First-principles data

r2SCAN+U run on corundum-type In₂O₃ (R3̄c, rhombohedral) finished: ΔEf = -1.9 eV per atom [expt.: formation enthalpy = -925.92 kJ/mol (α, 298 K)]
DFT (r2SCAN) run on rhombohedral MnWN₂ (R3m, rhombohedral) finished: ΔEf = -0.6 eV per atom
DFT (r2SCAN) run on triclinic Sr₃LaWN₅ (P1̄, triclinic) finished: ΔEf = -1.2 eV per atom
r2SCAN+rVV10 run on TlI-type SnS finished: ΔEf = -0.5 eV per atom [expt.: SnS (Pnma): formation enthalpy = -100 kJ/mol (298 K)]
DFT (r2SCAN) run on tetragonal K₂Cu₂TiTe₄ (P4₂/mcm, tetragonal) finished: ΔEf = -0.8 eV per atom
DFT (r2SCAN) run on tetragonal BaB₈ (P4/mmm, tetragonal) finished: ΔEf = -0.3 eV per atom
r2SCAN+U run on orthorhombic K₄LiTi₅F₂₀ (Cmmm, orthorhombic) finished: ΔEf = -3.5 eV per atom
r2SCAN+U+rVV10 run on triclinic Mg₄Co₈Si₁₆O₃₉(OCN)F₉ (P1, triclinic) finished: ΔEf = -2.7 eV per atom